DFT results

At the Ziman's formula (on r2SCAN's electron-phonon coupling, with PBEsol's spin-orbit correction) level, Ta2MoS6 (Cm, No. 8) shows a rise of the phonon-limited resistivity with temperature at 300 K in r2SCAN, with any correction for spin-orbit coupling of 0.357 % per K.
At the Ziman's formula (on r2SCAN's electron-phonon coupling, with PBEsol's spin-orbit correction) level, GaSnO2 (R-3m, No. 166) shows a rise of the phonon-limited resistivity with temperature at 300 K in r2SCAN, with any correction for spin-orbit coupling of 0.371 % per K.
At the Ziman's formula (on r2SCAN's electron-phonon coupling, with PBEsol's spin-orbit correction) level, LaTa2Ir2 (I4/mmm, No. 139) shows a rise of the phonon-limited resistivity with temperature at 300 K in r2SCAN, with any correction for spin-orbit coupling of 0.350 % per K.
According to Ziman's formula (on r2SCAN's electron-phonon coupling, with PBEsol's spin-orbit correction), HfPdAu2 (Pmmn, No. 59) has a rise of the phonon-limited resistivity with temperature at 300 K in r2SCAN, with any correction for spin-orbit coupling of 0.345 % per K.